Calculated properties

With r2SCAN on r2SCAN+rVV10 geometries, we obtain for an unsupported 8-cation-layer HfO2 (-101) slab cleaved from the monoclinic P21/c phase (3 O removed per 35 Å² of each surface, with 2 F added in place of each) (remark: not checked against measurements) a surface formation energy (mean of both faces, relative to the crystal and free HF and H2O at 0 K) of -1.03 J m-2, a formation energy relative to bulk monoclinic P21/c and gas-phase HF and H2O at 0 K of -279.1 meV per cation, an E_sub per substitution of 2 F for one O on the pristine slab, using HF and producing H2O (negative when energetically favoured) of -1.910 eV and an absolute difference in E_vac between the top and bottom surfaces of 0.01 eV.